Experimentally, Mg (phase not stated) has a Debye temperature of 400 K (limit as T approaches 0 K). Calculations on magnesium (Mg) (Fm$\bar{3}$m) with MEAM (force field) yield a Debye temperature derived from elastic moduli of 377.4 K.
Calculations on RuFeSe$_4$ (P2/m) with r2SCAN yield a Debye temperature derived from elastic moduli of 450.3 K.
With PBEsol, we obtain for PbHgSSe (P4/mmm) a Debye temperature derived from elastic moduli of 186.8 K.
With PET-OMAD-S (machine-learned potential), we obtain for Sn2Si3Ge5 (Cm) a Debye temperature derived from elastic moduli of 305.9 K.
Calculations on MgAg (R$\bar{3}$m) with EAM (force field) (remark: doubtful: it relaxed to a cell whose proportions differ from the given one's by over 8%) yield a Debye temperature derived from elastic moduli of 231.6 K.
With r2SCAN, we obtain for ordered In$_{0.75}$Ga$_{0.25}$H$_3$ (R$\bar{3}$m) a Debye temperature derived from elastic moduli of 383.0 K.
With PET-OMAD-S (machine-learned potential), we obtain for GaAlPSb (Pmm2) a Debye temperature derived from elastic moduli of 322.3 K.
With PET-OMAD-S (machine-learned potential), we obtain for ordered Sn$_{0.1}$Si$_{0.9}$ (Imm2) a Debye temperature derived from elastic moduli of 460.5 K.
In experiments on Co (Fm-3m), the Debye temperature is 410 K (cubic). Calculations on Co (Fm-3m) with r2SCAN yield a Debye temperature derived from elastic moduli of 511.8 K.
When Os (P63/mmc) is measured, the Debye temperature is 500 K (low-temperature value). Calculations on hexagonal close-packed osmium with PBE yield a Debye temperature derived from elastic moduli of 475.6 K.
With LDA, we obtain for lanthanum yttrium sulfide (LaYS$_3$) (P3m1) a Debye temperature derived from elastic moduli of 247.4 K.
Calculations on In$_2$GaSb$_3$ (Imm2) with PET-OMat-S (machine-learned potential) yield a Debye temperature derived from elastic moduli of 194.0 K.